Ba₄La₄Sb₃As [Amm2] was studied in WC (remark: doubtful: it includes the strain energy of another functional's geometry), where its E_mix (ref. BaLaSb and BaLaAs, both I4/mmm) equals 7.522 meV/atom. Within WC, Ba₂La₂SbAs [Cmcm] (remark: doubtful: it includes the strain energy of another functional's geometry) is found to have an E_mix (ref. BaLaSb and BaLaAs, both I4/mmm) of 15.20 meV/atom.